BLYP gives SrMn2As2 (P-3m1) ((0001) plane strained biaxially by -1.6%) a net spin moment of 0.00 Bohr magnetons per atom.

PBEsol gives MnFe2PtPd8 (Pmm2) a net spin moment of 1.11 Bohr magnetons per atom.

r2SCAN+rVV10 predicts that SnReSe4 (P2/m) (remark: doubtful: the run may have ended in a false, metastable or unconverged electronic or spin state) has a net spin moment of 0.23 Bohr magnetons per atom.

revPBE predicts that a two-dimensional crystal of Ce2TeI2 has a net spin moment of 0.45 Bohr magnetons per atom.

r2SCAN predicts that YZn3CoO6 (R3m) has a net spin moment of 0.00 Bohr magnetons per atom.

r2SCAN predicts that goethite (HFeO2) (Pnma) has a net spin moment of 0.00 Bohr magnetons per atom.

PBE gives Ba3Fe4As4 (Pmmm) a net spin moment of 0.97 Bohr magnetons per atom.

PBEsol predicts that CeLaZn4 (Imm2) ((001) plane strained biaxially by +0.75%) has a net spin moment of 0.06 Bohr magnetons per atom.

WC gives a sheet of Hf2VSe6 (+1% biaxial strain in its plane) a net spin moment of 0.13 Bohr magnetons per atom.

vdW-DF-cx gives VMoBr6 (P-31m) a net spin moment of 0.45 Bohr magnetons per atom.

r2SCAN gives cesium nickel chloride (P6_3/mmc) (under uniaxial strain of +2.4% in the [0001] direction, other dimensions fixed) a net spin moment of 0.40 Bohr magnetons per atom.

PBE predicts that nickel phosphorus trisulfide (C2/m) (remark: not the ground state) has a net spin moment of 0.39 Bohr magnetons per atom.